Simulation summary

[r²SCAN+U] Bi2Fe4O9 (space group Pbam): effective hole mass parallel to b = 2.1 m_e, a-axis hole effective mass = 2.8 m_e, effective hole mass along the crystallographic c axis = 4.0 m_e